Simulation summary

[r²SCAN] GaAl₂(PO₄)₃ in C2, #5: distance to the next valence band = 0.00 eV
[r²SCAN+rVV10] K₂Mg₂BiSb in P4mm, #99: distance to the next valence band = 0.00 eV
[r²SCAN+rVV10] C22H14Cl2O in Pc: distance to the next valence band = 0.00 eV
[r²SCAN] Al2O3 in P21/c: distance to the next valence band = 0.00 eV
[r²SCAN+rVV10] C12H16N2O4Se in C2: distance to the next valence band = 0.03 eV
[r²SCAN] chalcopyrite magnesium germanium diarsenide: distance to the next valence band = 0.14 eV
[r²SCAN+rVV10] GaCl₂F in Pnna, #52: distance to the next valence band = 0.00 eV
[r²SCAN+rVV10] RbAgTiCl₆ in P312, #149: distance to the next valence band = 0.00 eV
[r²SCAN] CaBeSbH in P3m1, #156: distance to the next valence band = 0.00 eV
[r²SCAN] Ti₂Pd₂InBi in I4̄2d, #122: distance to the next valence band = 0.00 eV
[r²SCAN] TlBiPa₂O₈ in I4̄, #82: distance to the next valence band = 1.13 eV
[r²SCAN] Li₃Ho₃ZrS₈ in R3̄m, #166: distance to the next valence band = 0.03 eV
[r²SCAN] Ga₂(SeO₃)₃ (gallium(III) selenite) in P6₃/m, #176: distance to the next valence band = 0.00 eV
[r²SCAN] Sr2Bi2O2Se3 in C2/m: distance to the next valence band = 1.12 eV
[r²SCAN+rVV10] La₆US₁₂ in R3̄, #148: distance to the next valence band = 0.01 eV
[r²SCAN] Na₂NdDyS₄ in P2/m, #10: distance to the next valence band = 0.00 eV